Formula  Case  Functional  Result
the reactant complex of the gas-phase ligand exchange Sn(CH3)Cl3 + Al(CH3)3 → Sn(CH3)2Cl2 + Al(CH3)2Cl  singlet  ωB97X-D3(BJ)  Sn-Cl distance (bond that the reaction breaks) 2.34 Å; Sn-Cl Mayer bond order (bond that the reaction breaks) 0.83; Al-C distance (bond that the reaction breaks) 1.97 Å; Al-C Mayer bond order (bond that the reaction breaks) 1.02; Sn-C distance (bond that the reaction forms) 3.44 Å; Sn-C Mayer bond order (bond that the reaction forms) 0.05
the product complex of the gas-phase ligand exchange SnCl2 + SiH2I2 → SnClI + SiH2ClI  singlet  ωB97X-D3(BJ)  Sn-Cl distance (bond that the reaction breaks) 3.72 Å; Sn-Cl Mayer bond order (bond that the reaction breaks) 0.03; Si-I distance (bond that the reaction breaks) 3.94 Å; Si-I Mayer bond order (bond that the reaction breaks) 0.03; Sn-I distance (bond that the reaction forms) 2.71 Å; Sn-I Mayer bond order (bond that the reaction forms) 1.00